Calculated properties

[r2SCAN+rVV10] lone Bi ad-atom directly on NiAl(110), with no layer in between, unreacted with the surface (remark: this method missed its lab check): binding energy relative to the free atom (positive = bound) = 3.36 eV
[optB86b-vdW on r2SCAN geometries] niobium diboride (NbB2) in P6/mmm, #191, Pd in an interstitial position (Pd_{i}) (remark: not checked against measurements; it pushes an atom of B off its site): dissolution energy of Pd, referenced to bulk Pd = 6.72 eV
[LAK on r2SCAN geometries] non-crystalline In-Zn oxide of metal composition In:Zn = 1:5, Zn atom (bonded to 3 O and 1 H; to 4 O without the defect; 1.72 Å from the defect) at an O vacancy holding one H (charge +1; as H on metal; the missing O was bonded to 1 In and 3 Zn; nearest metals Zn at 2.0 Å, Zn at 2.2 Å, In at 2.6 Å, Zn at 2.7 Å and Zn at 3.2 Å) (remark: such values missed their lab check; a learned potential made the glass): ⁶⁷Zn NQCC (C_Q) = 16.5 MHz
[HSE06 hybrid DFT] beta-gallium(III) oxide, Li–Zn complex (Li_{i}–Zn_{Ga}), in its lowest form at each charge (remark: its two charges lie on unlike sites or axes; not checked against measurements): ε(+1/0) − Ev = 0.53 eV, dε(+1/0)/dP, referenced to the VBM = -2 meV/GPa, pressure dependence of the (+1/0) level depth below EC, d(EC − ET)/dP = 48 meV/GPa
[PBEsol ΔSCF on r2SCAN geometries] cubic boron arsenide in F-43m, #216, H–As complex (H_{i}–As_{B}), charge +1, atom: As with 1 H at 1.53 Å, 3 B at 2.05 Å and 1 As at 2.57 Å, bonded to the defect's own As (remark: such values missed their lab check; one k-point can split like atoms by about 0.3 eV): As 3d core-level binding energy shift from the defect-free crystal = 0.18 eV
[r2SCAN+rVV10] amorphous Si2N2O, reaction Si-N + H2S → Si-SH + H-N of one molecule with one Si-N bond, mean over 3 typical bonds (remark: this method missed its lab check on reaction energies; a learned potential made the glass; many such bonds gave no path; at some sites the attacked bond doesn't fully break): energy of the product minus that of the free molecule plus the empty glass = 2.69 eV
[HSE06 ΔSCF on r2SCAN+rVV10 geometries] amorphous InGaZnO4 with a surface OH density of 6.9 nm⁻², surface Ga atom (bonded to 3 O, and to O of the adsorbate; 1.5 Å below the adsorbate-free surface's top heavy atom) beside the adsorbed product of the step O-Ta(NtBu)(NEt2)2* + H2O → O-Ta(NtBu)(NEt2)(OH)* + HNEt2 (earlier: Ta(NtBu)(NEt2)3 binds at O-H and loses NEt2 as HNEt2), coverage 0.86 per nm² (remark: its lab check passed, but had no case like this; one small patch, and a learned potential made the glass; the surface is metastable, as it has a lower form; the product may have lower forms): Ga 2p3/2 binding energy shift relative to the substrate peak = 0.56 eV
[DFT-LDA] tetragonal polymorph of HfO2 (P42/nmc) with cerium replacing 12.5% of the host cations, clamped to the polar phase's (001) plane at -2% biaxial strain, in its own lowest orientation, one quasi-random Hf28Ce4O64 cell (remark: not checked against measurements; the tetragonal cell is distorted, and is tetragonal only on average): pseudocubic short-axis length = 4.932 Å, bpc (apc ≤ bpc ≤ cpc) = 5.114 Å, longest pseudocubic lattice parameter = 5.180 Å
[harmonic transition-state theory on RPBE//rev-vdW-DF2] Si3H8* dissociation to SiH3SiHSiH3* and H* on the Co/Si-terminated CoSi(100) surface with 13.7 preadsorbed Si atoms per nm², 1.17 nm² cell: log10 kb (s⁻¹ per site, unit coverages) at 300 °C = -3.3, log10 of the reaction probability per incident gas molecule at 300 °C = -11.5
[r2SCAN molecular dynamics] aluminium fluoride (AlF3), struck F lattice atom, α-AlF3 structure, bonded to 2 Al, 176-atom cell at 0 K, kicked along [-0.81 -0.19 1 0.1], 79° from pointing at a bonded neighbour, on a line that passes 0.8 Å from the F atom 3.3 Å ahead (remark: not checked against measurements; may depend on the cell's size, as an interstitial ended nearer an image of its vacancy; from the kinematics of one head-on collision with a free atom): kinematic threshold energy Eth of incident H ions for any lasting lattice damage = 179 eV, kinematic threshold energy Eth of incident He ions for any lasting lattice damage = 59.5 eV, kinematic threshold energy Eth of incident B ions for any lasting lattice damage = 37.0 eV, kinematic threshold energy Eth of incident F ions for any lasting lattice damage = 34.2 eV, kinematic threshold energy Eth of incident Ar ions for any lasting lattice damage = 39.1 eV, kinematic threshold energy Eth of incident As ions for any lasting lattice damage = 53.0 eV
[PBEsol on HSE06 geometries] hexagonal boron nitride, vacancy–C complex (Vac_{N}–C_{B}), at the measured lattice, charge -1, spin 1/2, about C1 symmetry, nucleus: N with 2 B at 1.47 to 1.56 Å and 1 C at 1.60 Å, 1.6 Å from the atom with the most spin (remark: this charge is never the stable one): isotropic hyperfine parameter A_iso of ¹⁴N = -2.61 MHz, axial part b of the ¹⁴N hyperfine interaction (A∥ = a_iso + 2b) = 3.55 MHz, e²Qq/h (¹⁴N) = 3.13 MHz, spin density integrated over the atom's Voronoi cell = 0.058 electrons
[binary-encounter-Bethe (BEB) theory on G0W0 levels//ωB97X-D3(BJ)] gaseous Ir(allyl)2, name: bis(allyl)iridium (remark: not checked against measurements): maximum total electron-impact ionization cross section = 24.9 Å², electron energy at the peak of the ionisation cross section = 68 eV
[DD-PBE0 on HSE06 geometries] bixbyite indium(III) oxide in Ia-3, #206, N–Al complex (N_{O}–Al_{In}), charge +2, spin 1/2, on the In site with 6 O at a mean 2.19 Å, about C1 symmetry, nucleus: In with 6 O at 2.10 to 2.28 Å, 3.18 Å from the atom with the most spin (remark: the isotropic part lacks core polarization): Fermi contact hyperfine parameter a of ¹¹⁵In = 45.7 MHz, ¹¹⁵In anisotropic HF coupling A_aniso (A∥ = A_iso + 2A_aniso) = 4.56 MHz
[PBEsol on HSE06 geometries] α-Al2O3 in R-3c, La on Al's site next to La on Al's site, charge +1, spin 1/2, about C1 symmetry, nucleus: La with 10 O at 2.11 to 3.05 Å, part of the defect, 2.64 Å from the atom with the most spin: spin density integrated over the atom's Voronoi cell = 0.001 electrons
[r2SCAN meta-GGA] monoclinic hafnia, vacancy–Mg complex (Vac_{O}–Mg_{Hf}), on the O site with 3 Hf neighbours at a mean 2.08 Å, net spin 0 μB at charge 0 and 1 μB at charge -1, in a metastable form at charge 0 (remark: the host also self-traps holes; such energies were too low in their lab check): vertical PL energy, valence band hole captured by the defect at q = -1 = 2.45 eV
[ωB97X-D3(BJ)] TS structure for the gas-phase reaction between WCl5 and Si(NH2)(OSiH3)3 forming W(NHSi(OSiH3)3)Cl4 with loss of HCl, doublet path; second reactant: a molecular model of an amino group on oxide; surface modeled: silicon oxynitride: r(W–Cl) for the bond being broken = 2.71 Å, breaking-bond W-Cl MBO = 0.45, r(H–N) for the bond being broken = 1.55 Å, breaking-bond H-N MBO = 0.17, incipient W–N bond distance = 2.01 Å, Mayer bond order of the developing tungsten–nitrogen bond = 0.93
[r2SCAN meta-GGA] nickel monosilicide (NiSi) in Pnma, #62, H in an interstitial position (H_{i}), MnP type structure, 96-site supercell: H Bader charge = -0.27 e, shortest hydrogen-nickel distance = 1.67 Å, CN(H) = 5, relaxation volume = 3.1 Å^3, lowest eigenvalue of the elastic dipole tensor = 2.1 eV, intermediate eigenvalue of the elastic dipole tensor = 4.0 eV
[r2SCAN on r2SCAN+rVV10 geometries] 2H-MoS2 (P63/mmc) with O on 6.25% of the S sites (2.3×10²¹ cm⁻³), bulk layered crystal, periodic array of neutral dopants, at the undoped r2SCAN+rVV10 lattice, no spin-orbit coupling (remark: not checked against measurements): zone-folding-corrected conduction-band group velocity relative to the undoped band's, at the Fermi level that one electron per dopant would give = 0.79, spectral weight of the unfolded conduction band at the level corresponding to one electron per dopant = 92 %, O contribution to the conduction band at the energy reached by filling it with one electron per dopant = 2.0 %, site-projected conduction-band weight (replaced atom, before doping, at the level reached with one electron per dopant) = 1.8 %
[PBEsol ΔSCF on r2SCAN+rVV10 geometries] bare Cu2O(111), surface Cu atom (bonded to O; 1.1 Å below the adsorbate-free surface's top heavy atom; one of 4 alike) beside reacted SiHMe3 (split into C3H9Si (on O) and OH (with O from the slab, with no bond to the surface)), coverage 0.81 per nm² (remark: its lab check passed, but had no case like this; another termination may be more stable; the surface is metastable, as it has a lower form; includes a rearrangement of the slab; other products may be lower; less sure for a transition metal in a compound): Cu 2p3/2 binding energy shift relative to the substrate peak = 0.18 eV
[r2SCAN meta-GGA] N on O's site near the interface of Al2O3 on Al0.25Ga0.75N(0001), 1.7 Å into the amorphous Al2O3 from interface 2, the N face, (000-1), of Al0.25Ga0.75N against Al2O3, at a site bonded to 3 Al, Fermi level at the VBM of Al0.25Ga0.75N, against N2 molecules and O2 molecules (remark: one site in one model; not checked against measurements): E^f (q = +1) = 5.47 eV, E^f (q = 0) = 5.16 eV
[r2SCAN meta-GGA] diniobium nitride (Nb2N) in P-31m, #162, Sn-on-Nb substitution (Sn_{Nb}) (remark: not checked against measurements): dissolution energy of Sn with elemental bulk Sn and Nb as reference states = 3.15 eV
[HSE06 hybrid DFT] hafnium silicate (HfSiO4) in I41/amd, #141, P–N complex (P_{Si}–N_{O}), charge -1, spin 1/2, about C1 symmetry, nucleus: P with 3 O at 1.55 to 1.58 Å and 1 N at 1.56 Å, part of the defect, 3.65 Å from the atom with the most spin (remark: this charge is never the stable one; the isotropic part lacks core polarization): isotropic ³¹P hyperfine coupling constant = 3.38 MHz, ³¹P dipolar HFC A_dip (A∥ = A_iso + 2A_dip) = 3.34 MHz
[PBEsol ΔSCF on r2SCAN+rVV10 geometries] clean (110) surface of molybdenum, N atom (in C3H11AlN; bonded to 3 C and Al) of reacted AlH3(NMe3) (split into C3H11AlN (on Mo) and H (on Mo)), coverage 0.89 per nm² (remark: its lab check passed, but had no case like this; other products may be lower; the hole is probably overscreened in this small cell): N 1s binding energy (referenced to the Fermi level, calibrated to one measured line) = 402.13 eV
[r2SCAN with a full core hole] non-crystalline Ga-Zn oxide of metal composition Ga:Zn = 1:5, O atom (neighbours Ga at 1.82 Å (which has 4 O), Zn at 1.93 Å (4 O), Zn at 1.96 Å (3 O); 2.5 Å from the defect) at an O vacancy (charge 0; the missing O was bonded to 1 Ga and 3 Zn; nearest metals Zn at 1.5 Å, Zn at 1.6 Å, Zn at 1.6 Å, Ga at 2.6 Å and Zn at 3.2 Å) (remark: such values missed their lab check; a learned potential made the glass): O K-edge absorption onset shift relative to the same atom without the defect = -0.59 eV, defect-induced shift of the same atom's O K-edge absorption centroid = 0.08 eV
[r2SCAN meta-GGA] amorphous 1:1:4 indium-gallium-zinc oxide, Zn atom (bonded to 6 O; to 5 O without the defect; 2.76 Å from the defect) at interstitial H (charge -1; as a hydroxyl; nearest metals Zn at 2.5 Å, Zn at 2.7 Å, Zn at 2.8 Å, Zn at 2.8 Å and Ga at 3.0 Å) (remark: not checked against measurements; a learned potential made the glass; metals trap two of the electrons, and in HSE06 such forms are almost never as stable as charge +1; without the cell's charged background, about 0.2 eV higher per unit of positive charge; with the core hole its sign may differ): initial-state chemical shift of the Zn 1s binding energy from its mean in the defect-free film = -0.48 eV, initial-state chemical shift of the Zn 1s XPS binding energy from the same atom's defect-free value = -0.16 eV
[r2SCAN+rVV10] 2H-molybdenum diselenide in P63/mmc, #194, Pb-on-Mo substitution (Pb_{Mo}): dNN(Pb–Se) at q = +1 = 2.71 Å, distance of the Pb atom from the lattice site, charge +1 = 0.08 Å, dNN(Pb–Se) at q = 0 = 2.71 Å, distance of the Pb atom from the lattice site, charge 0 = 0.08 Å, dNN(Pb–Se) at q = -1 = 2.69 Å, distance of the Pb atom from the lattice site, charge -1 = 0.14 Å
[r2SCAN on r2SCAN+rVV10 geometries] La2O3(0001) (hexagonal, hydroxylated, 10.0 OH/nm²), In atom (in C2H6In; bonded to 2 C, and to 2 O of the surface) of the adsorbed product of the step O-H* + InMe3 → O-InMe2* + CH4, coverage 0.83 per nm² (remark: one of several forms of this termination; the surface is metastable, as it has a lower form; the product may have lower forms): atoms-in-molecules (AIM) charge on In in the ground state = 1.43 e
[ωB97M-V/SMD//B3LYP-D4] first transition state in the aqueous cleavage of the In-O bond of In(OH)2(H2O)-OZn(OH)(H2O)2 (a cluster model of an oxide of In, Ga, Zn or Sn, such as IGZO or ITO) by F⁻, 3 further explicit waters, etchant at 1 mol/L, a path on which the metal first binds the new group; at this point: In-F forms: Wiberg bond index of the forming In–F bond = 0.11
[HSE06 hybrid DFT] self-trapped holes (a peroxide at charge +2) in amorphous Ga-Zn oxide (Ga:Zn = 1:1), mean over sites at the top of the valence band (remark: a learned potential made the glass; not checked against measurements, and a related check on crystals missed): Ec − ε(+2/0) = 2.21 eV, ε(+2/0) − Ev = 0.73 eV
[r2SCAN with semicore states] amorphous 1:1:2 indium-gallium-zinc oxide, Zn atom (bonded to 5 O at 1.93 to 2.16 Å), defect-free, quenched sample 8 (remark: such values missed their lab check; a learned potential made the glass): ⁶⁷Zn NQCC (C_Q) = 28.7 MHz
[r2SCAN molecular dynamics] bare Ag(100) slab, recoil ejection of Ag from the surface, kick along the outward normal to the Ag atom, which has 8 Ag-Ag bonds to the surface and is outermost, 1.33 nm² cell at 0 K, one trajectory after a recoil of 3.781 eV: outward z-displacement of Ag at time 204.38 fs = 3.52 Å, outward z-displacement of Ag at time 264.38 fs = 4.03 Å
[r2SCAN ΔSCF on r2SCAN+rVV10 geometries] bare Si(111), with adatoms and rest atoms (2×2), surface Si atom (bonded to 3 Si, and to Br of the adsorbate; 0.2 Å above the adsorbate-free surface's top heavy atom) beside reacted HBr (split into Br (on Si) and H (on Si)), coverage 0.65 per nm² (remark: its lab check passed, but had no case like this; the real surface's full reconstruction is left out; other products may be lower): Si 2p3/2 core-level binding energy (CLBE, from the surface's pre-adsorption vacuum level, aligned to one measured peak) = 105.01 eV, Si 2p3/2 binding energy shift relative to the substrate peak = 0.94 eV, initial-state component of the Si 2p3/2 binding energy shift with respect to the substrate line = 0.98 eV, relaxation contribution to the Si 2p3/2 chemical shift with respect to the substrate peak = -0.04 eV